Task: estimate the rev-vdW-DF2 result for O on N's site beside a vacancy of N in free-standing monolayer h-BN (remark: depends on the cell's size; not checked against measurements).
Answer: formation energy when neutral (from O2 gas and N2 gas) 6.12 eV

Task: estimate the LAK on r²SCAN geometries result for an O atom (neighbours Zn at 1.92 Å (which has 3 O), Zn at 1.94 Å (4 O), Zn at 2.00 Å (4 O), Zn at 2.15 Å (5 O); 3.61 Å from the defect) at an O vacancy (charge +1; the missing O was bonded to 5 Zn; nearest metals Zn at 2.2 Å, Zn at 2.2 Å, Zn at 2.3 Å, Zn at 2.4 Å and Zn at 2.7 Å) in amorphous Ga-Zn oxide (Ga:Zn = 1:5) (remark: not checked against measurements; a learned potential made the glass; it may ionize in a larger cell; this form is never the stable one in HSE06).
Answer: isotropic ¹⁷O hyperfine constant a_iso -40.3 MHz, smallest-magnitude principal component of the oxygen-17 hyperfine interaction -31.5 MHz, ¹⁷O hyperfine principal value (intermediate in magnitude) -31.7 MHz and largest-magnitude principal component of the oxygen-17 hyperfine interaction -57.8 MHz